Within r²SCAN+U, MgMn2GaO6 in P1, #1 (remark: without LO-TO splitting) is found to have a top optical phonon of 645 cm-1. Sr2LaTaO6 in C2/m, #12 was studied in DFT (r2SCAN) (remark: has imaginary modes; without LO-TO splitting), where its top optical phonon equals 779 cm-1. Ba2ZnO2F2 in I4/mmm, #139 was studied in DFT (r2SCAN) (remark: has imaginary modes; without LO-TO splitting), where its top optical phonon equals 501 cm-1. Within DFT (r2SCAN), Sr2CuRuO6 in Cm, #8 (remark: without LO-TO splitting) is found to have a top optical phonon of 667 cm-1. ZrTi3N4 in Pm-3m was studied in DFT (r2SCAN) (remark: without LO-TO splitting), where its top optical phonon equals 636 cm-1. Cu2SiTe2Se in Cmc2_1, #36 was studied in DFT (r2SCAN) (remark: without LO-TO splitting), where its top optical phonon equals 364 cm-1. lithium yttrium polyphosphate (LiYP4O12) in C2/c, #15 was studied in DFT (r2SCAN) (remark: without LO-TO splitting), where its top optical phonon equals 1323 cm-1. CsWCl6 in C2/c was studied in r²SCAN+U+rVV10 (remark: without LO-TO splitting), where its top optical phonon equals 375 cm-1. Within DFT (r2SCAN), Heusler Rh2MnGe (remark: without LO-TO splitting) is found to have a top optical phonon of 248 cm-1. CsHo2Ag3Te5 in Cmcm, #63 was studied in r²SCAN+rVV10 (remark: without LO-TO splitting), where its top optical phonon equals 148 cm-1. Within DFT (r2SCAN), ferric selenide (Fe2Se3) in C2/m, #12 (remark: without LO-TO splitting) is found to have a top optical phonon of 226 cm-1. Mn2VF6 in P42/mnm was studied in r²SCAN+U (remark: without LO-TO splitting), where its top optical phonon equals 484 cm-1.